Q: What does transition-state theory on optB88-vdW//r2SCAN+rVV10 give for the reaction Mo(NtBu)2(NMe2)2 → Mo(NtBu)2(NMe2)* + NMe2* (Mo(NtBu)2(NMe2)2 = bis(tert-butylimido)bis(dimethylamido)molybdenum) at a full inhibitor layer of 3-hexyne (bound by hexyne → C6H9* + ½ H2; 3.4 per nm²) on bare W(110) (1.48 nm² cell, gas at 10 Pa) (remark: not checked against measurements; a higher saddle may lie on the way; a product has no bond to the surface, and might desorb; with estimated vibrations)?
A: The log10 of the backward rate constant (s⁻¹) at 250 °C is 5.4.

Q: What does transition-state theory on optB88-vdW//r2SCAN+rVV10 give for the reaction [C2H3O2]* + HfCl4 → Cl* + [C2H3O2]HfCl3* at a full inhibitor layer of acetic acid (bound by AcOH → C2H3O2* + ½ H2; 7.6 per nm²) on clean (0001) surface of ruthenium (surface cell area 1.57 nm², p = 10 Pa) (remark: not checked against measurements; a chelated product may be lower; a product has no bond to the surface, and might desorb; with estimated vibrations)?
A: The log10 of the backward rate constant (s⁻¹) at 250 °C is -5.9.